## Ti5TaSiC3 (P3m1)
r2SCAN meta-GGA results
density of states N(E) averaged over approximately E_F ± 0.2 eV: 0.643 states/eV per atom

## Ta2Nb3 (I4/mmm)
HSEsol results
density of states N(E) averaged over approximately E_F ± 0.2 eV: 1.124 states/eV per atom

## Hf₃Zr₃CoSb₂ (P-62m, No. 189)
r2SCAN meta-GGA results
density of states N(E) averaged over approximately E_F ± 0.2 eV: 0.675 states/eV per atom

## Fe₂PtPdNi₄ (P4/mmm, No. 123)
DFT (PBEsol) results
density of states N(E) averaged over approximately E_F ± 0.2 eV: 0.807 states/eV per atom
spin polarization ratio near the Fermi energy: -60.33 %
largest atomic spin magnetic moment: 3.014 Bohr magnetons
magnetocrystalline anisotropy per atom (positive favours an easy axis over an easy plane): 0.031 meV atom⁻¹
magnetocrystalline anisotropy energy density (positive for an easy axis): 0.424 MJ/m³
orbital moment m_orb of the most strongly magnetic element: 0.066 Bohr magnetons